{"compound": "Ca3H2Sn", "space_group": "Cmcm, No. 63", "system": "neutral calcium monovacancy (4-fold site), simulation box of 24 atoms", "method": "PBEsol", "average outward relaxation of the first-neighbor shell around the defect [Å]": 0.134, "largest displacement of a host atom [Å]": 0.152}
{"compound": "LiF2H", "space_group": "R-3m", "system": "neutral H vacancy, under -2% of biaxial strain in the (0001) plane (on the ordered crystal's own axes), 32-atom cell", "method": "PBE", "average outward relaxation of the first-neighbor shell around the defect [Å]": -0.120, "largest displacement of a host atom [Å]": 0.120}